Q: What does rev-vdW-DF2 give for breakdown of COOH already adsorbed on molybdenum (321) into CO* and OH* (remark: this method missed its lab check)?
A: The activation energy from the adsorbed reactant is 0.47 eV.